Calculated properties

At the PBE level, HgCo₂Ti (space group Fm-3m) shows a Poisson's ratio (Hill average) of 0.370, a longitudinal speed of sound in a polycrystal of 4.644 km/s, a transverse speed of sound in a polycrystal of 2.107 km/s and an elastic Debye temperature of 294.0 K.